DFT results

r2SCAN predicts that europium on the potassium site (Eu_K) in KNbO3 (P4mm) (25% Eu-doped) (remark: doubtful) has a cell spin magnetic moment of 6.335 μB and a maximum local spin moment of 6.729 μB.
PBEsol gives a neutral iridium vacancy (V_Ir) (site 1 of 3) in K3Ir2O6 (R-3) (44-atom supercell) a cell spin magnetic moment of 3 μB.
BEEF-vdW gives tin on the platinum site (Sn_Pt) in L12 CoPt3 (substitution level 1/24) (remark: doubtful) a cell spin magnetic moment of 22.23 μB.
r2SCAN gives a neutral copper interstitial defect (Cu_i) in In2MnZr2S6 (C2/m) (33-atom supercell) (remark: not the ground state) a cell spin magnetic moment of 14.02 μB and a maximum local spin moment of 4.408 μB.
HSE06 predicts that manganese on the iridium site (Mn_Ir) in Ca2IrInN (P4/mmm) (substitution level 1/6) (remark: doubtful) has a cell spin magnetic moment of 3.959 μB.
HISS predicts that tantalum on the chromium site (Ta_Cr) in KLiCrO4 (I-4) (substitution level 1/4) has a cell spin magnetic moment of 1 μB.
r2SCAN gives manganese on the silicon site (Mn_Si) in FeSi-type CoSi (substitution level 1/16) a cell spin magnetic moment of 7.093 μB and a maximum local spin moment of 3.631 μB.
r2SCAN predicts that aluminum on the silicon site (Al_Si) (6-fold site) in ordered SnGe0.5Si1.5N4 (C2/m) (substitution level 1/6) (remark: doubtful: the moment doesn't fit the electron count, so bands are partly filled on this k-mesh) has a cell spin magnetic moment of 0.719 μB and a maximum local spin moment of 0.109 μB.
r2SCAN gives a neutral barium vacancy (V_Ba) in BaLaCuS2Se (Cmcm) (36-atom supercell) (remark: doubtful: the moment doesn't fit the electron count, so bands are partly filled on this k-mesh) a cell spin magnetic moment of 1.726 μB and a maximum local spin moment of 0.231 μB.
LDA predicts that a neutral phosphorus vacancy (V_P) (next to 4 Ga) in ordered Ga0.75Al0.25P (I212121) (32-atom supercell) (remark: doubtful: the moment doesn't fit the electron count, so bands are partly filled on this k-mesh) has a cell spin magnetic moment of 0.705 μB and a maximum local spin moment of 0.124 μB.
TPSS gives manganese on the tantalum site (Mn_Ta) in M-type LuTaO4 (C2/c) (substitution level 1/4) a cell spin magnetic moment of 2 μB and a maximum local spin moment of 1.647 μB.
LDA gives zinc on the indium site (Zn_In) (site 3 of 3) in ordered In0.75Ga0.25As (P-4m2) (substitution level 1/12) (remark: doubtful) a cell spin magnetic moment of 0.457 μB and a maximum local spin moment of 0.077 μB.
TASK gives gold on the zinc site (Au_Zn) in Li2ZnSnS4 (Pc) (25% Au-doped) a cell spin magnetic moment of 1 μB and a maximum local spin moment of 0.313 μB.
r2SCAN+rVV10 gives antimony on the tellurium site (Sb_Te) in Bi2STeCl2 (P3m1) (25% Sb-doped) (remark: doubtful: the moment doesn't fit the electron count, so bands are partly filled on this k-mesh) a cell spin magnetic moment of 0.556 μB and a maximum local spin moment of 0.126 μB.
rSCAN predicts that lithium on the sulfur site (Li_S) in GaS (R-3m) (substitution level 1/14) has a cell spin magnetic moment of 1 μB and a maximum local spin moment of 0.081 μB.
rVV10 predicts that a neutral scandium vacancy (V_Sc) in ScTaO4 (P2/m) (24-atom supercell) has a cell spin magnetic moment of 3 μB and a maximum local spin moment of 0.263 μB.